r2SCAN predicts that Li<sub>3</sub>AcBi<sub>2</sub> (P-3m1) has a mean atomic volume of 26.0 A^3/atom.
r2SCAN predicts that Sr<sub>2</sub>FeRuO<sub>4</sub> (I4/mmm) has a mean atomic volume of 14.0 A^3/atom.